| compound | space group | system | functional | remark | formation energy per atom [eV atom⁻¹] |
|---|---|---|---|---|---|
| triclinic AuGaBrI3 | P1 | two-dimensional crystal, 1-layer slab | LDA | doubtful: it includes the strain energy of another functional's geometry | -0.58 |
| ScCo4Sn2Ge4 | I-42m | - | MS0 | doubtful: it includes the strain energy of another functional's geometry | -0.32 |